Task: estimate the harmonic transition-state theory on optB88-vdW//rev-vdW-DF2 result for chd* → cyclo[CH₂CHCHCHCHCH]* + H* on the (111) facet of Rh precovered with 7.9 CO per square nanometre (1.01 nm² cell, chd: 1,3-cyclohexadiene) (remark: the same calculation in rev-vdW-DF2 missed its lab check on clean surfaces' barriers; any barrier to entering the layer is left out).
Answer: log10 of the probability of reaction per impinging gas molecule at 300 °C, provided the layer does not block it 0.0

Q: What does harmonic transition-state theory on RPBE//rev-vdW-DF2 give for SiH(CH₃)₃(a) → SiH(CH₃)₂(a) + CH₃(a) on iodine-precovered molybdenum (110) at 5.3 I nm⁻² (lateral cell area: 1.12 nm²) (remark: the barrier may be too high, as the path starts above the reactants' lowest state; the layer rearranges into a higher form than its reference, and a lower one may exist; only an estimate, as no saddle converged; may be too fast, as any rise to the separated fragments isn't counted)?
A: The log10 of the probability of reaction per impinging gas molecule at 300 °C, provided the layer does not block it is -29.5.